Computed values

trigonal S4TeZn5 (P3m1, #156) | r2SCAN | lowest Γ-point phonon frequency excluding acoustic modes (imaginary reported as negative): 23.60 cm^-1
HgPbSn2S3Se (Pm) | r2SCAN | lowest Γ-point phonon frequency excluding acoustic modes (imaginary reported as negative): 38.04 cm^-1
tetragonal AlTa4W5 (P4/mmm, #123), +1% equibiaxial strain in (001) | PBEsol | lowest Γ-point phonon frequency excluding acoustic modes (imaginary reported as negative): 47.77 cm^-1
orthorhombic AsAuCs2 (Cmcm, #63), +1.5% equibiaxial strain in (001) | PBEsol | lowest Γ-point phonon frequency excluding acoustic modes (imaginary reported as negative): 33.67 cm^-1
LaHfNbO6 (P-31c), +1% biaxial strain in the (0001) plane | r2SCAN+D3(BJ)-ATM | lowest Γ-point phonon frequency excluding acoustic modes (imaginary reported as negative): 66.74 cm^-1 | mean clamped-ion dielectric constant: 4.338 | zero-frequency electronic refractive index (directional average): 2.083 | birefringence n_∥ − n_⊥ relative to the optic axis: -0.198
rhombohedral Al2MgSe4 (R-3m, #166) | LDA | lowest Γ-point phonon frequency excluding acoustic modes (imaginary reported as negative): 40.84 cm^-1
orthorhombic Ir2O8TaV (Immm, #71), ε_biax = +1% in the (001) plane, all other strains zero | r2SCAN | lowest Γ-point phonon frequency excluding acoustic modes (imaginary reported as negative): 73.61 cm^-1
rhombohedral BHN2Sr2 (R-3m, #166) | PET-MAD-S 1.6 (machine-learned potential) | lowest Γ-point phonon frequency excluding acoustic modes (imaginary reported as negative): 50.24 cm^-1
tetragonal In2N4ScY (I4/mmm, #139), 4 GPa | PBEsol | lowest Γ-point phonon frequency excluding acoustic modes (imaginary reported as negative): 93.84 cm^-1
tetragonal Ir2PdZr (P4/mmm, #123) | PBEsol | lowest Γ-point phonon frequency excluding acoustic modes (imaginary reported as negative): 128.9 cm^-1 | basal-plane resistivity due to electron-phonon scattering at room temperature: 9.961 μΩ cm | phonon-limited electrical resistivity ρ_c at room temperature: 11.76 μΩ cm | total EPC strength λ: 0.285 | 300 K electron mean free path: 10.33 nm
tetragonal Ga4N5Y (I4/m, #87) | PBEsol | lowest Γ-point phonon frequency excluding acoustic modes (imaginary reported as negative): -248.7 cm^-1 | mean clamped-ion dielectric constant: 9.208 | zero-frequency electronic refractive index (directional average): 3.034 | birefringence n_∥ − n_⊥ relative to the optic axis: -0.038
rhombohedral F6KRh (R-3, #148) | r2SCAN | lowest Γ-point phonon frequency excluding acoustic modes (imaginary reported as negative): -326.1 cm^-1
tetragonal GaInPt2 (P4/mmm, #123) | PBEsol | lowest Γ-point phonon frequency excluding acoustic modes (imaginary reported as negative): 46.59 cm^-1
tetragonal Nb2W3Zr (P4/mmm, #123) | HSE06 | lowest Γ-point phonon frequency excluding acoustic modes (imaginary reported as negative): 52.76 cm^-1
hexagonal AgInZr (P6_3/mmc, #194) | HSE06 | lowest Γ-point phonon frequency excluding acoustic modes (imaginary reported as negative): 58.78 cm^-1
rhombohedral As6In7Sb (R3m, #160) | r2SCAN | lowest Γ-point phonon frequency excluding acoustic modes (imaginary reported as negative): 23.75 cm^-1 | κ_l,avg (300 K): 13.53 W m-1 K-1 | in-plane (⊥ c) lattice thermal conductivity at room temperature: 14.37 W m-1 K-1 | κ_L,c(300 K): 11.87 W m-1 K-1 | average lattice thermal conductivity of the isotopically pure crystal at room temperature: 13.57 W m-1 K-1
tetragonal BeCd2MgTe4 (P-42m, #111), -1.6% equibiaxial strain in (001) | PBEsol | lowest Γ-point phonon frequency excluding acoustic modes (imaginary reported as negative): 34.27 cm^-1 | mean clamped-ion dielectric constant: 7.686 | zero-frequency electronic refractive index (directional average): 2.772 | birefringence n_∥ − n_⊥ relative to the optic axis: 0.050
Cs2Al2As2S (C2/m), at 2 GPa | HSE06 | lowest Γ-point phonon frequency excluding acoustic modes (imaginary reported as negative): 53.17 cm^-1
L10 IrV, +5.4% [110]/[001] shear strain | MACE-MPA-0 (machine-learned potential) | lowest Γ-point phonon frequency excluding acoustic modes (imaginary reported as negative): 100.5 cm^-1
tetragonal Al5NbRh4 (P4/mmm, #123) | HSE06 | lowest Γ-point phonon frequency excluding acoustic modes (imaginary reported as negative): 79.22 cm^-1
tetragonal NbPtSi2 (P4/nmm, #129), keeping the NbNiSi2 lattice | PET-OMat-S (machine-learned potential) | lowest Γ-point phonon frequency excluding acoustic modes (imaginary reported as negative): -43.02 cm^-1
tetragonal CuHfW (P4/nmm, #129) | HSE06 | lowest Γ-point phonon frequency excluding acoustic modes (imaginary reported as negative): 75.24 cm^-1
tetragonal GeZnZr2 (P4/mmm, #123) | PBEsol | lowest Γ-point phonon frequency excluding acoustic modes (imaginary reported as negative): 96.83 cm^-1
orthorhombic AlMg4 (Immm, #71) | EAM (force field) | lowest Γ-point phonon frequency excluding acoustic modes (imaginary reported as negative): 82.88 cm^-1